DFT results

Within PET-OMAD-S (machine-learned potential), AgIn$_{2}$ (space group Fm$\bar{3}$m, #225) is found to have a softest optical mode frequency at q = 0 (negative if unstable) of 104.5 1/cm.
Ni$_{3}$C (space group R$\bar{3}$c, #167) (-1% isotropic strain within the (10$\bar{1}$0) plane) was studied in HSEsol, where its theoretical bandgap energy equals 0.00 eV.
Within EAM (force field), L12 Cu3Ag (space group Pm-3m) is found to have a polycrystalline longitudinal elastic wave velocity v$_{l}$ of 3.827 km/s, a polycrystalline shear wave velocity of 1.481 km/s and a Debye temperature Θ$_{D}$ from the average sound velocity of 209.7 K.
Within evGW0@r2SCAN, GaSb2BP4 (space group Pm) is found to have a theoretical direct band gap of 1.600 eV.
Pd$_{3}$PtPb$_{4}$ (space group Pm, #6) was studied in PBEsol (remark: without LO-TO splitting), where its highest phonon wavenumber at q = 0 (without LO–TO splitting) equals 146 1/cm.
Ca$_{2}$MgH$_{6}$ (space group P$\bar{3}$m1, #164) was studied in LDA, where its theoretical bandgap energy equals 1.65 eV.
Within r²SCAN, Sc2ZrCu3 (space group P4/mmm) is found to have a theoretical bandgap energy of 0.00 eV.
ordered NdP$_{0.5}$Sb$_{0.5}$ (space group P4/mmm, #123) (in the La$_{2}$PSb lattice) was studied in MACE-MPA-0 (machine-learned potential), where its softest optical mode frequency at q = 0 (negative if unstable) equals 41.24 1/cm.
CoB (space group Cmcm, #63) was studied in r²SCAN, where its electron-phonon resistivity at 300 K equals 13.8 μΩ·cm. When CoB (Pnma) is measured, the resistivity is 76 μΩ cm (298 K).
InGaOSe$_{2}$ (space group Cc, #9) was studied in PBEsol, where its G$_{H}$ equals 11.63 GPa, its Hill-averaged Young's modulus equals 27.55 GPa, its polycrystalline Poisson's ratio ν (Hill average) equals 0.184, its polycrystalline longitudinal elastic wave velocity v$_{l}$ equals 2.573 km/s and its polycrystalline shear wave velocity equals 1.601 km/s.
Rb$_{2}$SiF$_{2}$Cl$_{4}$ (space group C2/m, #12) was studied in PET-MAD-S 1.6 (machine-learned potential), where its formation enthalpy equals -2.32 eV atom⁻¹.
Within PET-OMat-S+D3(BJ) (machine-learned potential), CsScS2 (space group P-3m1) (remark: without LO-TO splitting) is found to have a highest phonon wavenumber at q = 0 (without LO–TO splitting) of 325 1/cm.